1. titanium disilicide (TiSi2) [No. 70], argon atoms randomly occupying silicon lattice sites, concentration 9% on the silicon sublattice, 6.2 per 100 sites overall: PBEsol (remark: many defects may have changed form on relaxing) crystal density 4.04 g/cm3, ΔV/V0 vs. the defect-free crystal with equal site count (uncertainty ≥ 0.5 percentage points) 5.5 %
2. aqueous Zn-Se scission with H3PO4 as the etching species (Zn(OH)(H2O)2-SeH cluster for ZnSe), with 3 extra explicit water molecules and 1 M etchant, route where the new group first attaches to the metal: ωB97M-V/SMD//B3LYP-D4 (remark: this method missed its lab check; includes the metal's uptake of water; the metal may hold too few waters) relative electronic energy of the pre-reactive complex (separated reactants set to zero) -128.7 kJ/mol, ΔE‡_el (separated reactants → TS1, Zn-O bond formation) -109.1 kJ/mol, relative electronic energy of the intermediate with the bond uncleaved and a new ligand other than water at the metal center (separated reactants = 0) -133.7 kJ/mol, relative electronic energy of TS2 (Zn-Se scission, separated reactants as zero) -82.1 kJ/mol, electronic energy of the post-reactive complex measured from the reactants at infinite separation -101.6 kJ/mol
3. bare monoclinic HfO2(001), surface Hf atom (bonded to 4 O, and to C of the adsorbate; 0.9 Å below the adsorbate-free surface's top heavy atom) beside intact adsorbed SiMe3(NHSiMe3), coverage 0.95 per nm²: HSE06 ΔSCF on r2SCAN+rVV10 geometries (remark: its lab check passed, but had no case like this; the surface is metastable, as it has a lower form; at best metastable, as a reacted form is lower; a bond of the surface opens; less sure for a transition metal in a compound) Hf 4f7/2 CLS relative to the substrate component 0.27 eV
4. Al on Hf's site near the interface of amorphous HfO2 on amorphous Al2O3, 5.5 Å into the amorphous HfO2 from interface 2, at a site bonded to 6 O: HISS (remark: one site in one model; a metastable level in HSE06; involves a charge at which the stack's own anions bond to each other; the same calculation in HSE06 missed its lab check) defect level (+1/0) above EV of a-HfO2 1.99 eV
5. CaMgSi2O6 in the amorphous state, reaction Ca-O + H2 → Ca-H + H-O of one molecule with one Ca-O bond, at one 2.45 Å bond picked for a low product, with the attacked Ca bonded to 5 O, and the leaving O to 1 Si, 1 Mg and 1 Ca at angles of 98° and 137° to the bond: PBE0-D3(BJ) on r2SCAN+rVV10 geometries (remark: barely checked against measurements; a learned potential made the glass; other bonds change too; probably about 0.2 eV too low, to judge by coupled cluster on molecules; the search is unsure in glasses with a metal) reaction barrier measured from the free molecule and the empty glass 1.10 eV
6. pentatitanium trisilicide (Ti5Si3) [No. 193], Nb diffusion via vacancies, substituting for Ti, as a complex with a vacant Ti site: RPBE on r2SCAN geometries (remark: not checked against measurements; activation energies built on it missed their lab check) activation energy for migration in the [001] direction 2.88 eV, upper bound on the barrier to 3D long-range migration, Em 3.45 eV, highest saddle-point energy for solute jumps, relative to the most stable solute–vacancy pair 1.91 eV
7. bare Mo(110), band of the rock of CH2 bonded to C and three Mo (one mode per cell) at the reacting site before the step Et* → CH2=CH2* + H* (earlier: Et is adsorbed alone), 1.1 nm² cell: rev-vdW-DF2 (remark: such values missed their lab check in r2SCAN+rVV10) ν̃_harm 628 cm-1
8. CH3CH2CH2CH(a) → CH3CH2CH2C(a) + H(a) on the Pt(111) facet: harmonic transition-state theory on rev-vdW-DF2 (remark: this method missed its lab check on barriers) log10 of the forward rate coefficient in s⁻¹ at 200 °C 11.3, log10 of the forward rate coefficient in s⁻¹ at 300 °C 11.5, log10 of the forward rate coefficient in s⁻¹ at 400 °C 11.7, common logarithm of the rate constant of the back reaction in s⁻¹ per site, at 300 °C and unit coverages 3.6